| Formula | Space group | Functional | Remark | Result | measured |
|---|---|---|---|---|---|
| SiO2(20-1) slab | #12 | DFT-r2SCAN | may be polar | γ_surf 1.8 J m-2 | SiO2 (amorphous): mean surface energy 0.259 J/m² (296 K, surface enthalpy, dried precipitated silica gel, heat of solution calorimetry) |
| Hg2Mo2O7 | #13 | r²SCAN+U | - | density 6.99 g cm⁻³; ΔE vs. competing phases -3 meV per atom | - |